* tetragonal Ga4NAs2Sb [I-42m], at 1.5 GPa: MACE-MPA-0 (machine-learned potential) V/N 21 Å3/atom
* tetragonal RuCuGa2 intermetallic [P4/mmm]: DFT-r2SCAN V/N 13 Å3/atom
* Ba2CuIn [Fm-3m]: DFT-HSE06 V/N 36 Å3/atom
* trigonal TaSnAsO6 [P312]: SOGGA V/N 12 Å3/atom
* orthorhombic ZnCu2SiS2Se2 [Fmm2], at 4 GPa: DFT-HSE06 V/N 19 Å3/atom
* tetragonal SnCa8GeP2 [I4/mmm]: MACE-MPA-0 (machine-learned potential) V/N 30 Å3/atom
* Ag2Au [Immm]: PET-OMat-S (machine-learned potential) V/N 18 Å3/atom
* tetragonal CaZnCl4 (calcium zinc chloride) [I41/a]: DFT-HSE06 V/N 24 Å3/atom
* orthorhombic Ta2WZrC4 (tantalum tungsten zirconium carbide) [Cmmm]: DFT-PBEsol V/N 11 Å3/atom
* beta-Nb2C [P-31m]: r2SCAN+SOC V/N 14 Å3/atom
* hexagonal PdAg3 intermetallic [P63/mmc]: PET-OMAD-S (machine-learned potential) V/N 16 Å3/atom
* Sr4In6O12Te [I-43m]: LC-ωPBE V/N 23 Å3/atom